First-principles data

With RPBE, we obtain for a C-on-S substitution adjacent to a S monovacancy (C_S–V_S) in 2H-molybdenum disulfide (2H phase, experimental lattice constants, charge state 0, C_3v symmetry) a ⟨d(C–Mo)⟩ over 3 Mo neighbors of the defect C of 1.967 Å.